Computed values

With DFT (LDA), we obtain for the neutral arsenic vacancy in orthorhombic AlAs in #36 (-1% biaxial (10-10) strain, 32-atom supercell, Al-rich conditions) (remark: doubtful: it includes the strain energy of another functional's geometry) a formation energy of 3.17 eV.

Calculations on tetragonal ordered KI0.25Br0.5Cl0.25 in #139 with PBE+D3 yield an electron effective mass of 0.34 m₀.

Calculations on orthorhombic Na3TaNb2O9 in #38 with DFT-r2SCAN yield a V/N of 12.4 Å^3/atom.

Calculations on the trigonal MnZnOS (11-20) surface in #156 (thickness t = 3.6 Å) with DFT-PBE yield a surface formation energy of 0.32 J/m².

With PET-OMAD-S (machine-learned potential), we obtain for the C11b MoGe2 (001) surface (thickness t = 12.3 Å) a surface formation energy of 1.62 J/m².

Calculations on a neutral Sb vacancy in GdSb in Fm-3m (32-atom cell, Sb-rich) with DFT-r2SCAN (remark: doubtful: it includes the strain energy of another functional's geometry) yield a formation energy of 3.32 eV.

Calculations on YSc2Al3N6 in P2/m with DFT-PBE yield an electron effective mass of 0.30 m₀.

With DFT-PBE, we obtain for the orthorhombic ZrSSe (110) surface in #74 (thickness t = 8.0 Å) an ionization potential of 5.62 eV.

With rev-vdW-DF2, we obtain for an ultrathin sheet of orthorhombic PbI2 in #64 (4-layer-thick film) an electron effective mass of 0.25 m₀.

With DFT-PBE, we obtain for the (001) surface of perovskite BaZrS3 in Pnma (6.9 Å film) a conduction band minimum below the vacuum level of 4.27 eV.

With PET-OMat-S (machine-learned potential), we obtain for the hexagonal CaGa2 (10-10) surface in #194 (thickness t = 3.8 Å) a surface formation energy of 0.88 J/m².

With revTPSS, we obtain for the rhombohedral ordered Cs0.5Rb0.5H (11-20) surface in #166 (thickness t = 10.7 Å) an ionization potential of 3.16 eV.